- intermetallic ZnHf4In5 in P4/mmm: r2SCAN DOS near EF (about ±0.2 eV) 0.479 states/eV per atom
- rock-salt TaC in Fm-3m, +0.8% uniaxial strain along [110]: r2SCAN DOS near EF (about ±0.2 eV) 0.297 states/eV per atom, average electron speed at the Fermi level 10.09 10⁵ m/s, energy relative to the unstrained structure 1.182 meV per atom, uniaxial stress (tension positive) 4.294 GPa
- TiW3CN3 in P3m1: MACE-MPA-0 (machine-learned potential) E_f -0.4 eV/atom
- HfZrTa4Mo2C6 in Pm, +1.5% equibiaxial strain in (010): r2SCAN distance from Ta to its farthest first-shell neighbor 2.232 angstrom, strain component in the direction normal to (010) -0.913 %
- Pu2SOH2 in P-4m2: LDA+U DOS near EF (about ±0.2 eV) 0.069 states/eV per atom, near-EF spin polarization 17.99 %, maximum site-projected spin moment 4.325 μ_B
- intermetallic WCo5 in Cmmm, ε_biax = +2.4% in the (001) plane, all other strains zero: EAM (force field) (remark: doubtful: it relaxed to a cell whose proportions differ from the given one's by over 8%) energy relative to the unstrained structure 16.67 meV per atom, average in-plane normal stress (+ tensile, − compressive) 8.767 GPa
- ScInAl2O6 in P-3m1: LDA hole effective mass (harmonic mean over directions) 1.531 m_e
- intermetallic Pd2Co3In3 in P-62m, constrained to the Pd2Au3In3 lattice: MGGAC near-EF spin polarization -36.17 %, maximum site-projected spin moment 1.953 μ_B
- L11 PtCo: PBEsol magnetic moment 1.1 μB per atom [measured: PtCo (CuAu type, P4/mmm): saturation moment per atom = 1 μB (0 K, ordered state)]
- ZrO3 in Cmcm, at 4.5 GPa: r2SCAN+D3(BJ) atomic volume 11 Å³/atom
- rubidium manganese selenide (RbMnSe2) in I-4m2: HSE06 magnetic moment 1.0 μB per atom
- niobium molybdenum nitride (Nb3MoN2) in P3m1: MS1 DOS near EF (about ±0.2 eV) 0.492 states/eV per atom
- ordered InP0.8Sb0.2 in R3m: PET-OMat-S (machine-learned potential) (remark: without LO-TO splitting) highest Γ-point phonon frequency 308 1/cm
- Zr2FeIr2CoAl2 in P-4m2: HSE06 DOS near EF (about ±0.2 eV) 0.109 states/eV per atom, near-EF spin polarization 100 %, maximum site-projected spin moment 1.608 μ_B
- intermetallic W16AgAu in C2/m: PET-MAD-S 1.6 (machine-learned potential) incompressibility 238 GPa
- Ag9Zn in Pmmm: r2SCAN (remark: doubtful: the k-mesh, or the interpolation on it, may be too coarse) DOS near EF (about ±0.2 eV) 0.268 states/eV per atom